Computed values

amorphous InGaO_x (In/Ga = 2/1), O atom (bonded to 1 In and 2 Ga; 2.96 Å from the defect) at an O vacancy (charge 0; the missing O was bonded to 1 In and 2 Ga; nearest metals Ga at 1.5 Å, In at 2.1 Å, Ga at 2.1 Å, In at 3.0 Å and In at 3.5 Å)
functional: HSE06 on r2SCAN geometries
remark: such values missed their lab check; a learned potential made the glass
NQCC C_Q for ¹⁷O: 5.07 MHz